DFT results

According to r²SCAN+U, Cu3SnO4 [C2/m] has a shear modulus of 36 GPa and a Young's modulus of 96 GPa.

At the DFT (r2SCAN) level, L10 ZnPd shows a shear modulus of 61 GPa and a Young's modulus of 162 GPa.

According to r²SCAN+rVV10, Bi3Sr4Br [Pm-3m] has a shear modulus of 9 GPa and a Young's modulus of 24 GPa.

According to r²SCAN+rVV10, ZnBe2Se3 [R3m] has a shear modulus of 44 GPa and a Young's modulus of 110 GPa.

At the r²SCAN+U level, MoCrO3 [R-3] shows a shear modulus of 90 GPa and a Young's modulus of 236 GPa.

According to r²SCAN+rVV10, Ti2Tl6O6S [C2/m] has a shear modulus of 11 GPa and a Young's modulus of 27 GPa.

At the r²SCAN+rVV10 level, ZnInAlS4 [Imma] shows a shear modulus of 40 GPa and a Young's modulus of 105 GPa.

At the DFT (r2SCAN) level, KHgZnF6 [F-43m] shows a shear modulus of 24 GPa and a Young's modulus of 66 GPa.

At the DFT (r2SCAN) level, Ce2Pb2N2Se3 [R-3m] shows a shear modulus of 41 GPa and a Young's modulus of 104 GPa.

At the DFT (r2SCAN) level, AgMgB [P-3m1] shows a shear modulus of 56 GPa and a Young's modulus of 141 GPa.

At the DFT (r2SCAN) level, CuNi6Fe [Fm-3m] shows a shear modulus of 90 GPa and a Young's modulus of 236 GPa.

At the r²SCAN+rVV10 level, Cd7In6Si4As16 [I-43m] shows a shear modulus of 27 GPa and a Young's modulus of 70 GPa.

At the DFT (r2SCAN) level, AlGa2Be8Ag3O14 [P-3m1] shows a shear modulus of 74 GPa and a Young's modulus of 198 GPa.

According to DFT (r2SCAN), AlMg2LiS4 [I-4] has a shear modulus of 23 GPa and a Young's modulus of 61 GPa.

At the DFT (r2SCAN) level, BiSr2O4 [Pbam] shows a shear modulus of 48 GPa and a Young's modulus of 124 GPa.

At the DFT (r2SCAN) level, NiWB2 [Pmma] shows a shear modulus of 151 GPa and a Young's modulus of 391 GPa.

According to r²SCAN+U, CrMnLiO4 [P4122] has a shear modulus of 78 GPa and a Young's modulus of 198 GPa.

At the DFT (r2SCAN) level, Ta3Bi13H4 [Pmma] shows a shear modulus of 12 GPa and a Young's modulus of 33 GPa.

According to DFT (r2SCAN), CoAl4 [Cmmm] has a shear modulus of 75 GPa and a Young's modulus of 185 GPa.

According to DFT (r2SCAN), Rb3As4OBr4Cl2F7 [P1] has a shear modulus of 3 GPa and a Young's modulus of 8 GPa.

According to DFT (r2SCAN), Mn2BaAs2 [I4/mmm] has a shear modulus of 30 GPa and a Young's modulus of 74 GPa.

At the DFT (r2SCAN) level, FeAlN2 [P-4m2] shows a shear modulus of 95 GPa and a Young's modulus of 245 GPa.

According to r²SCAN+D4, ZrTa2 [P-3m1] has a shear modulus of 41 GPa and a Young's modulus of 113 GPa.

According to DFT (r2SCAN), Cs3LiSi4As4Te4 [R3m] has a shear modulus of 2 GPa and a Young's modulus of 6 GPa.